Calculated properties

Task: estimate the transition-state theory on RPBE with r2SCAN+rVV10's prefactor result for a single Co adatom on Al(111) with Ga in a quarter of its top layer (remark: not checked against measurements; the adatom is metastable, as it's lower once it enters or rearranges the surface; functionals disagree on its spin; the added element's arrangement is assumed).
Answer: Γ$_{hop}$ per path in the easiest direction at 25 °C 2.6e+06 s⁻¹, Γ$_{hop}$ per path in the easiest direction at 100 °C 4.5e+07 s⁻¹, Γ$_{hop}$ per path in the easiest direction at 250 °C 1.2e+09 s⁻¹ and Γ$_{hop}$ per path in the easiest direction at 400 °C 7.1e+09 s⁻¹